Within r2SCAN, ThCo2GeC (space group Cmcm) is found to have a principal EFG component V<sub>zz</sub> at the Th site of -21.5 ×10²¹ V/m², a (V<sub>xx</sub> − V<sub>yy</sub>)/V<sub>zz</sub> at the Th site of 0.50, a Th NQCC (absolute value) of 1620 MHz, a highest pure quadrupole resonance frequency of thorium of 465 MHz, a principal EFG component V<sub>zz</sub> at the Co site of 2.46 ×10²¹ V/m² and a (V<sub>xx</sub> − V<sub>yy</sub>)/V<sub>zz</sub> at the Co site of 0.34.

Hf<sub>4</sub>BiSbP<sub>2</sub> (space group P-6m2) was studied in r2SCAN, where its principal EFG component V<sub>zz</sub> at the Bi site equals -10.6 ×10²¹ V/m², its (V<sub>xx</sub> − V<sub>yy</sub>)/V<sub>zz</sub> at the Bi site equals 0.00, its Bi NQCC (absolute value) equals 108 MHz, its highest pure quadrupole resonance frequency of bismuth equals 18.0 MHz, its principal EFG component V<sub>zz</sub> at the Sb site equals -4.08 ×10²¹ V/m² and its (V<sub>xx</sub> − V<sub>yy</sub>)/V<sub>zz</sub> at the Sb site equals 0.00.

CaCuZnSn<sub>2</sub> (space group I-4m2) was studied in r2SCAN, where its principal EFG component V<sub>zz</sub> at the Sn site equals 8.18 ×10²¹ V/m² and its (V<sub>xx</sub> − V<sub>yy</sub>)/V<sub>zz</sub> at the Sn site equals 0.23.

Within r2SCAN, YNi<sub>2</sub>Zn<sub>4</sub> (space group P4<sub>2</sub>/mnm) is found to have a principal EFG component V<sub>zz</sub> at the Y site of -3.97 ×10²¹ V/m², a (V<sub>xx</sub> − V<sub>yy</sub>)/V<sub>zz</sub> at the Y site of 0.13, a principal EFG component V<sub>zz</sub> at the Ni site of 4.65 ×10²¹ V/m², a (V<sub>xx</sub> − V<sub>yy</sub>)/V<sub>zz</sub> at the Ni site of 0.17, a Ni NQCC (absolute value) of 18.2 MHz and a highest pure quadrupole resonance frequency of nickel of 9.14 MHz.

Zr<sub>8</sub>FeGa<sub>2</sub> (space group C2/m) was studied in r2SCAN, where its principal EFG component V<sub>zz</sub> at the Fe site equals 8.45 ×10²¹ V/m², its (V<sub>xx</sub> − V<sub>yy</sub>)/V<sub>zz</sub> at the Fe site equals 0.02, its principal EFG component V<sub>zz</sub> at the Ga site equals 4.94 ×10²¹ V/m², its (V<sub>xx</sub> − V<sub>yy</sub>)/V<sub>zz</sub> at the Ga site equals 0.54, its Ga NQCC (absolute value) equals 20.4 MHz and its highest pure quadrupole resonance frequency of gallium equals 10.7 MHz.

Ti<sub>6</sub>TaAl<sub>5</sub> (space group Cmmm) was studied in r2SCAN, where its principal EFG component V<sub>zz</sub> at the Ta site equals -1.54 ×10²¹ V/m², its (V<sub>xx</sub> − V<sub>yy</sub>)/V<sub>zz</sub> at the Ta site equals 0.91, its Ta NQCC (absolute value) equals 118 MHz and its highest pure quadrupole resonance frequency of tantalum equals 23.0 MHz.

Within r2SCAN+U, KNiP<sub>3</sub>O<sub>9</sub> (space group R3) is found to have a principal EFG component V<sub>zz</sub> at the K site of -2.78 ×10²¹ V/m², a (V<sub>xx</sub> − V<sub>yy</sub>)/V<sub>zz</sub> at the K site of 0.00, a K NQCC (absolute value) of 4.06 MHz, a highest pure quadrupole resonance frequency of potassium of 2.03 MHz, a principal EFG component V<sub>zz</sub> at the Ni site of 0.14 ×10²¹ V/m² and a (V<sub>xx</sub> − V<sub>yy</sub>)/V<sub>zz</sub> at the Ni site of 0.00.

Within r2SCAN+U, Na<sub>2</sub>USnCl<sub>8</sub> (space group P2/m) is found to have a principal EFG component V<sub>zz</sub> at the Na site of 0.70 ×10²¹ V/m², a (V<sub>xx</sub> − V<sub>yy</sub>)/V<sub>zz</sub> at the Na site of 0.39, a Na NQCC (absolute value) of 1.77 MHz, a highest pure quadrupole resonance frequency of sodium of 0.908 MHz, a principal EFG component V<sub>zz</sub> at the Sn site of -16.5 ×10²¹ V/m² and a (V<sub>xx</sub> − V<sub>yy</sub>)/V<sub>zz</sub> at the Sn site of 0.21.

ZrNbHgC (space group P-3m1) was studied in r2SCAN, where its principal EFG component V<sub>zz</sub> at the Zr site equals 4.59 ×10²¹ V/m², its (V<sub>xx</sub> − V<sub>yy</sub>)/V<sub>zz</sub> at the Zr site equals 0.00, its Zr NQCC (absolute value) equals 19.6 MHz, its highest pure quadrupole resonance frequency of zirconium equals 5.87 MHz, its principal EFG component V<sub>zz</sub> at the Nb site equals 4.54 ×10²¹ V/m² and its (V<sub>xx</sub> − V<sub>yy</sub>)/V<sub>zz</sub> at the Nb site equals 0.00.

Within r2SCAN, WMo<sub>4</sub>Cr (space group P4/mmm) is found to have a principal EFG component V<sub>zz</sub> at the W site of 1.65 ×10²¹ V/m², a (V<sub>xx</sub> − V<sub>yy</sub>)/V<sub>zz</sub> at the W site of 0.00, a principal EFG component V<sub>zz</sub> at the Cr site of -1.75 ×10²¹ V/m², a (V<sub>xx</sub> − V<sub>yy</sub>)/V<sub>zz</sub> at the Cr site of 0.00, a Cr NQCC (absolute value) of 6.33 MHz and a highest pure quadrupole resonance frequency of chromium of 3.17 MHz.

Within r2SCAN, Y<sub>3</sub>SeO<sub>7</sub> (space group C222<sub>1</sub>) is found to have a principal EFG component V<sub>zz</sub> at the Se site of 10.3 ×10²¹ V/m² and a (V<sub>xx</sub> − V<sub>yy</sub>)/V<sub>zz</sub> at the Se site of 0.32.

LuBiO<sub>4</sub> (space group C2/c) was studied in r2SCAN, where its principal EFG component V<sub>zz</sub> at the Lu site equals -8.89 ×10²¹ V/m², its (V<sub>xx</sub> − V<sub>yy</sub>)/V<sub>zz</sub> at the Lu site equals 0.05, its Lu NQCC (absolute value) equals 750 MHz, its highest pure quadrupole resonance frequency of lutetium equals 161 MHz, its principal EFG component V<sub>zz</sub> at the Bi site equals -20.0 ×10²¹ V/m² and its (V<sub>xx</sub> − V<sub>yy</sub>)/V<sub>zz</sub> at the Bi site equals 0.22.